First-principles data

Compound  Symmetry  Case  Theory  Lowest optical phonon at the zone centre (negative if imaginary) [cm⁻¹]
wurtzite GaAs  P63mc  -  DFT (PBE)  55.07
CoMnLi2P2  P-4m2  +1% biaxial strain in the (001) plane, other dimensions held  DFT (PBE)  224.8
ordered Mg0.5Zn0.5F2  Cmmm  +0.8% uniaxial strain along [010]  PET-MAD-S 1.6 (machine-learned potential)  76.67
Ti3P2Se3  P-62m  -  PET-OMAD-S (machine-learned potential)  -51.22
PtNiGe  I-4m2  -  PET-OMat-S (machine-learned potential)  126.0
K4ZnBiAs  R3m  +0.5% biaxial strain in the (10-10) plane  PET-OMAD-S (machine-learned potential)  22.23
Ga2AlAs3  Imm2  +2% biaxial strain in the (001) plane  DFT-LDA  77.42
GeBi2Te4  -  2D sheet, +1.6% biaxial strain in its plane  DFT (PBEsol)  30.88
TaSbS5  I4mm  -  SevenNet-l3i5 (machine-learned potential)  -75.61
ordered Cd0.5Zn0.5S0.5Se0.5  P3m1  -2.25% biaxial strain in the (0001) plane  PET-OMat-S (machine-learned potential)  44.91
Ge3S2Te  P-3m1  -  DFT (PBE)  -125.5
MoHfN2  P-6m2  -3% biaxial strain in the (0001) plane  DFT (PBE)  -41.74